First-principles data

## gamma-InSe, point defect Ni_i, chemical potentials referenced to the elemental phases
r2SCAN+rVV10 with HSE06 band edges results
remark: a lower state may be missing; not checked against measurements
formation energy with Fermi level in mid gap: 1.15 eV
most stable charge with Fermi level in mid gap: 0.00 e

## bare a-InGaZnO4, band of the symmetric C-H stretch of CH3 bonded to Ga (one mode per cell) at the reacting site after the step AlMe2* → AlMe* + Me* (earlier: AlMe3 monomer dissociates at its bond to Me), in-plane cell area of 1.2 nm²
DFT (PBEsol) results
remark: one small patch, and a learned potential made the glass; the product may have lower forms
mean length of the stretching bonds: 1.101 Å

## ZrHfO4 (Pc), Si_Hf-Sr_Hf pair, polar orthorhombic phase, Hf and Zr in alternate (001) planes, charge -1, spin 1/2, about C1 symmetry, nucleus: Hf with 7 O at 2.07 to 2.21 Å, 2.14 Å from the atom with the most spin
HSE06 hybrid DFT results
remark: this charge is never the stable one; the isotropic part lacks core polarization
isotropic ¹⁷⁷Hf hyperfine coupling a: -13.5 MHz
axial ¹⁷⁷Hf hyperfine coupling b (A∥ = a + 2b): -0.50 MHz

## amorphous In-Ga-Zn-O (In:Ga:Zn = 5:1:6), O atom (bonded to 2 In and 4 Zn at 2.13 to 2.35 Å), quenched, defect-free, sample ID 7
HSE06 on r2SCAN geometries results
remark: such values missed their lab check; a learned potential made the glass
quadrupole coupling C_Q of ¹⁷O: 2.19 MHz

## N(CH3)2* → CH3NCH2* + H* on Al-terminated θ-CuAl2(001) with 13.7 O/nm² preadsorbed, in-plane cell area 1.46 nm²
rev-vdW-DF2 results
remark: this method missed its lab check on clean surfaces' barriers; the layer has a lower arrangement that the search missed; the barrier may be too high, as the path starts above the reactants' lowest state; the surface itself rearranges; counts from the reactant's rearranged layer; the top may be too high, as its layer is in a higher form than the reactant's; may include a further rebuilding of the surface
energy of the transition state less that on the clean surface, both relative to the gas: 0.06 eV

## Ge on Si's site near the interface of HfO2/SiO2 on Si(001), 0.7 Å into the amorphous SiO2 from interface 2, the first interface of SiO2 with HfO2, at a site bonded to 4 O
HISS results
remark: one site in one model; a metastable level in HSE06; includes a wider rearrangement of the stack; not converged with the cell's size; the same calculation in HSE06 missed its lab check
transition level above valence band of Si (0/-1): 1.04 eV

## monoclinic BiSbTe3 (P2/m), point defect Er_Sb, alloy with an ordered atomic arrangement
DD-RSH-CAM results
remark: this method missed its lab check
only stable charge: 0.00 e

## α-Ga2O3 (R-3c) with Si on 1.56% of the Ga sites (6.5×10²⁰ cm⁻³), periodic array of neutral dopants, at the undoped r2SCAN lattice, no spin-orbit coupling
r2SCAN meta-GGA results
remark: the same calculation in HSE06 missed its lab check
Fermi level above the valence band edge: 4.364 eV
optical effective mass of the electrons: 0.375 m_e
unscreened plasma energy: 1.54 eV